Hf2 K1 La1 O6 (P4/mmm)
functional: PBE0@PBE
theoretical band gap: 6.0 eV

GeSiO4 (Pmma)
functional: SevenNet-l3i5 (machine-learned potential)
volume: 19 Å³/atom

Al3 In1 N4 (Pm-3m), at a pressure of 6 GPa
functional: DFT (PBE)
mean electronic relative permittivity: 5.828

D022 NbAl3 (I4/mmm)
functional: DFT (PBEsol)
formation energy: -0.4 eV/atom

As3 In4 N1 (R3m), (10-10) in-plane biaxial strain of -1.2%
functional: DFT (LDA)
volume: 24 Å³/atom

vacancy-ordered double perovskite Rb2ZrCl6 (Fm-3m)
functional: DFT (r2SCAN)
theoretical band gap: 4.0 eV

LiMgPt4 (P-6), +2.4% biaxial strain in the (0001) plane
functional: DFT (PBEsol)
density of states within about 0.2 eV of the Fermi level: 0.516 states/eV per atom
energy relative to the unstrained cell: 17.80 meV/atom
mean in-plane stress, positive in tension: 7.637 GPa

Ni (Fm-3m)
functional: DFT (PBE)
magnetic moment: 0.6 μB/atom
expt.: saturation moment per atom = 0.6 μB (fcc)

Ni2SiO4 (Fd-3m), spins ferromagnetic
functional: rSCAN
theoretical band gap: 2.3 eV

Cr1 Fe1 Ga1 Zn1 (P4mm)
functional: DFT (PBE)
volume: 13 Å³/atom

S2 Sn1, 2D sheet
functional: hybrid DFT (HSE06)
electron affinity: 5.0 eV

Al1 In1 Sb2 (Cm), (100) in-plane biaxial strain of +0.5%
functional: DFT (r2SCAN)
density of states within about 0.2 eV of the Fermi level: 0.408 states/eV per atom

Li5Cl4Br (I4/mmm)
functional: DFT (PBEsol)
hole mass (harmonic mean over directions): 0.954 m_e

Ag1 Fe1 O1 S1 (R3m)
functional: DFT (PBE)
density of states within about 0.2 eV of the Fermi level: 0.638 states/eV per atom
mean Fermi velocity: 2.511 10⁵ m/s
spin polarisation near the Fermi level: -41.89 %
largest spin moment on one atom: 2.354 μB

S2 W1, 2D sheet
functional: HSE06@PBE
ionization potential: 5.9 eV

HfZr3AlN3 (P-6m2)
functional: PET-OMAD-S (machine-learned potential)
bulk modulus: 175 GPa